gaseous InBr3(PMe3), name: tribromo(trimethylphosphine)indium; ωB97X-D3(BJ); vibrational zero-point energy 3.203 eV
gaseous NC4H8⁺, singlet, rearranged, cation of: the neutral radical of the pyrrolidino ligand; ωB97X-D3(BJ); vibrational zero-point energy 3.271 eV
gaseous GaH3(SMe2)⁺, doublet, in loosely held pieces, cation of: (dimethyl sulfide)trihydridogallium; ωB97X-D3(BJ) (remark: DFT may falsely share the charge between the ion's pieces); vibrational zero-point energy 2.605 eV
gaseous TaCl4(OiPr)⁻, doublet, anion of: tetrachloro(isopropoxo)tantalum; ωB97X-D3(BJ); vibrational zero-point energy 2.808 eV
gaseous GeFBr3, name: tribromofluorogermane; ωB97X-D3(BJ); vibrational zero-point energy 0.151 eV; lowest normal-mode frequency (harmonic) 88 cm⁻¹; highest vibrational frequency in the harmonic approximation 734 cm⁻¹
gaseous InH(OtBu), name: (tert-butoxo)hydridoindium; ωB97X-D3(BJ); vibrational zero-point energy 3.552 eV
gaseous TaCl4(OH)⁺, doublet, cation of: tetrachloro(hydroxo)tantalum; ωB97X-D3(BJ); vibrational zero-point energy 0.509 eV; lowest normal-mode frequency (harmonic) 35 cm⁻¹; highest vibrational frequency in the harmonic approximation 3872 cm⁻¹
gaseous FeI2(CO)2⁺, quartet, rearranged, cation of: dicarbonyldiiodoiron; ωB97X-D3(BJ); vibrational zero-point energy 0.437 eV; lowest normal-mode frequency (harmonic) 32 cm⁻¹; highest vibrational frequency in the harmonic approximation 2328 cm⁻¹
gaseous GaMe2(OAc)⁺, doublet, cation of: (acetato)dimethylgallium; ωB97X-D3(BJ); vibrational zero-point energy 3.322 eV
gaseous Ir(CO)(CNMe)⁻, singlet, anion of: carbonyl(methyl isocyanide)iridium; ωB97X-D3(BJ); vibrational zero-point energy 1.502 eV
gaseous MoCl2(PMe3)2⁻, doublet, anion of: dichlorobis(trimethylphosphine)molybdenum; ωB97X-D3(BJ) (remark: a ground state's spin is unsure); vibrational zero-point energy 6.306 eV
gaseous AlCl2(NHtBu)⁻, doublet, anion of: (tert-butylamido)dichloroaluminium; ωB97X-D3(BJ); vibrational zero-point energy 3.831 eV
gaseous SiH3Ph⁺, doublet, cation of: phenylsilane; ωB97X-D3(BJ); vibrational zero-point energy 3.104 eV
gaseous SiH2(OMe), name: dihydrido(methoxo)silicon; ωB97X-D3(BJ); vibrational zero-point energy 1.577 eV; lowest normal-mode frequency (harmonic) 92 cm⁻¹; highest vibrational frequency in the harmonic approximation 3140 cm⁻¹
gaseous InH(NMe2)2⁺, doublet, cation of: bis(dimethylamido)hydridoindium; ωB97X-D3(BJ); vibrational zero-point energy 4.610 eV
gaseous RuCp(dmpd), name: (cyclopentadienyl)(2,4-dimethylpentadienyl)ruthenium; ωB97X-D3(BJ); vibrational zero-point energy 6.761 eV
gaseous tBuOH⁺, doublet, cation of: tert-butanol; ωB97X-D3(BJ); vibrational zero-point energy 3.642 eV
gaseous BCl2(OiPr), name: dichloro(isopropoxy)borane; ωB97X-D3(BJ); vibrational zero-point energy 2.905 eV
gaseous BMe(OH)2, name: dihydroxy(methyl)borane; ωB97X-D3(BJ); vibrational zero-point energy 1.938 eV
gaseous W(tBu)F5⁺, doublet, in loosely held pieces, cation of: (tert-butyl)pentafluorotungsten; ωB97X-D3(BJ); vibrational zero-point energy 3.551 eV
gaseous SiHFClI⁺, doublet, cation of: chlorofluoroiodosilane; ωB97X-D3(BJ); vibrational zero-point energy 0.392 eV; lowest normal-mode frequency (harmonic) 71 cm⁻¹; highest vibrational frequency in the harmonic approximation 2383 cm⁻¹
gaseous ZnO, name: zinc monoxide; ωB97X-D3(BJ) (remark: the neutral has a lower form); vibrational zero-point energy 0.036 eV; ωe 573 cm⁻¹
gaseous CO2, name: carbon dioxide; ωB97X-D3(BJ); vibrational zero-point energy 0.323 eV
gaseous Ni(CNMe)⁺, doublet, cation of: (methyl isocyanide)nickel; ωB97X-D3(BJ); vibrational zero-point energy 1.301 eV; lowest normal-mode frequency (harmonic) 147 cm⁻¹; highest vibrational frequency in the harmonic approximation 3198 cm⁻¹